Computed values

Tl2PbI2Cl2 (space group Cm, no. 8) was studied in HSE06, where its electron effective mass equals 0.72 m₀. Within WC, Ca2SrI6 (space group P-62m, no. 189) is found to have an electron effective mass of 0.53 m₀. Within LDA, AgAlSnTeS3 (space group P1, no. 1) is found to have an electron effective mass of 0.20 m₀. Ga2AlP2N (space group Cm, no. 8) was studied in LDA, where its electron effective mass equals 0.13 m₀. Within PBEsol, Ca2AsN3 (space group Cmc2_1, no. 36) (remark: doubtful) is found to have an electron effective mass of 0.93 m₀. Cd4MgS4Te (space group I-4m2, no. 119) was studied in AM05+U, where its electron effective mass equals 0.12 m₀. Within PBEsol, NaAgPtBr6 (space group P312, no. 149) is found to have an electron effective mass of 1.66 m₀. Mg3BN3 (space group P4/mmm, no. 123) was studied in r²SCAN, where its electron effective mass equals 0.30 m₀. Ga7NP6 (space group I-4m2, no. 119) was studied in r²SCAN, where its electron effective mass equals 0.19 m₀. SrCa4CdTe6 (space group C2/m, no. 12) was studied in HISS+SOC (remark: doubtful), where its electron effective mass equals 1.00 m₀. CaMg3Se4 (space group Pm-3m, no. 221) was studied in r²SCAN, where its electron effective mass equals 0.30 m₀. Within PBEsol, SrAlSiP3 (space group P2_1, no. 4) is found to have an electron effective mass of 0.62 m₀. CaPS2Br (space group C2/m) was studied in r2SCAN+D3(BJ) (remark: doubtful), where its electron effective mass equals 0.40 m₀. CsRbK2Au2Sb2 (space group Pm, no. 6) was studied in PBEsol, where its electron effective mass equals 0.40 m₀. Within PBEsol, TlSeS (space group P2_1/c, no. 14) is found to have an electron effective mass of 0.75 m₀. Within LDA, ScAlN2 (space group R3m, no. 160) (P = 8 GPa) (remark: doubtful) is found to have an electron effective mass of 1.52 m₀. Al5As3Sb2 (space group Imm2, no. 44) was studied in WC, where its electron effective mass equals 0.32 m₀. Rb6Au2IBr3 (space group C2) was studied in HSE06, where its electron effective mass equals 0.70 m₀. Sn2Ge2RuP4 (space group P1, no. 1) was studied in SG4, where its electron effective mass equals 0.17 m₀. Cu2CdSiSe2Te2 (space group C2, no. 5) was studied in MGGAC, where its electron effective mass equals 0.17 m₀. Within WC, Ba3Mg3SbAs2H3 (space group R3, no. 146) is found to have an electron effective mass of 0.28 m₀. GaAl2PAs2 (space group I-4m2, no. 119) was studied in r²SCAN, where its electron effective mass equals 0.34 m₀. Within TASK, Cd5Se4Te (space group R3m, no. 160) is found to have an electron effective mass of 0.14 m₀. Within r2SCAN-L, SrInClBr2 (space group P2_1/m, no. 11) is found to have an electron effective mass of 1.05 m₀.